DFT results

formula  system  theory  remark  result
GaN(0001) with three F for every four top Ga atoms  ligand transfer F* + Hhfac → hfac* + HF, which hands hfac to a top Ga atom (originally bonded to 3 N and 3 F), 1.40 nm² surface cell  r2SCAN+rVV10  other bonds change too; the polar slab has an unscreened field  zero-point correction to the activation barrier (from the adsorbed state) -0.01 eV; zero-point correction to the adsorption energy before reaction -0.04 eV; zero-point correction to the reaction energy (from the separated reactants to the separated products) -0.10 eV
otherwise H-covered 2×1 surface of 3C-SiC(001)  reaction H2(g) + Cl* → H* + HCl(g) (exchange with a surface group; the two bonds swap partners) at a surface Si atom, next to an H-covered Si atom, in-plane cell area 1.52 nm²  r2SCAN+rVV10  -  zero-point correction to the activation barrier (from the adsorbed state) 0.07 eV; zero-point correction to the transition-state energy (relative to the separated reactants) 0.11 eV; zero-point correction to the adsorption energy before reaction 0.04 eV; zero-point correction to the reaction energy (from the separated reactants to the separated products) 0.09 eV